First-principles data

| crystal | space group | case | method | nuclear quadrupole coupling constant (NQCC) of gallium-69 [MHz] | spin density integrated over the atom's Voronoi cell [electrons] |
|---|---|---|---|---|---|
| wurtzite GaN | #186 | defect pair of Sn on the Ga site and a F interstitial defect, charge +1, spin 1/2, about C1 symmetry, nucleus: Ga with 4 N at 1.89 to 1.95 Å, 1.89 Å from the atom with the most spin | PBEsol on HSE06 geometries | 18.5 | 0.000 |